| crystal | case | method | remark | pre-reaction complex (PRC) formation energy from the free gas molecule and the empty glass host [eV] |
|---|---|---|---|---|
| amorphous-phase CaMgSi₂O₆ | reaction Mg-O + H2O → Mg-OH + H-O of one molecule with one Mg-O bond, at one 1.97 Å bond picked as typical, with the attacked Mg bonded to 6 O, and the leaving O to 1 Si, 1 Mg and 1 Ca at angles of 101° and 129° to the bond | PBE0-D3(BJ) on r2SCAN+rVV10 geometries | not checked against measurements; a learned potential made the glass; other bonds change too; the search is unsure in glasses with a metal | -1.03 |
| hydrogenated amorphous SiC with 42 atomic percent hydrogen (simulated as Si₄₀C₄₄H₆₀) | reaction Si-C + NH3 → Si-NH2 + H-C of one molecule with one Si-C bond, at one 1.88 Å bond picked as typical, with the attacked Si bonded to 4 C, and the leaving C to 2 H and 2 Si at angles of 107°, 108° and 111° to the bond | PBE0-D3(BJ) on r2SCAN+rVV10 geometries | not checked against measurements; the glass is a bond-switching model | -0.37 |
| amorphous-phase GeO₂ | reaction Ge-O + H2O → Ge-OH + H-O of one molecule with one Ge-O bond, at one 1.76 Å bond picked as typical, with the attacked Ge bonded to 4 O, and the leaving O to 2 Ge at an angle of 126° to the bond | r2SCAN+rVV10 | not checked against measurements; a learned potential made the glass; other bonds change too | -0.75 |
| methylated silica glass (SiCOH) with three Si atoms per methyl group (simulation cell Si₃₀C₁₀O₅₅H₃₀) | reaction Si-CH3 + HCl → Si-Cl + CH4 of one molecule with one Si-CH3 bond, at one 1.84 Å bond picked for a low transition state, with the attacked Si bonded to 3 O and 1 C, and the leaving C to 3 H and 1 Si at angles of 110°, 111° and 112° to the bond | r2SCAN on r2SCAN+rVV10 geometries | not checked against measurements; the glass is a bond-switching model | -0.20 |